- CaTe [Pm-3m], at 1.5 GPa: r2SCAN mass per unit volume 4.781 g cm⁻³, average distance from each atom to its closest neighbor 3.357 Å, minimum Ca–neighbor distance d_min 3.357 Å [experiment: CaTe (B1, Fm-3m) at ambient pressure: density 4.33 g/cm³]
- LiNbOsSi [F-43m]: LDA B_0 216 GPa
- Nb2PtNi [P4/mmm]: LDA cell volume per atom 14.8 Å³ per atom
- Y4HfZrN6 [C2/m]: WC (remark: doubtful: it includes the strain energy of another functional's geometry) mixing enthalpy with respect to Immm Y2HfN3 and Immm Y2ZrN3 -0.482 meV/atom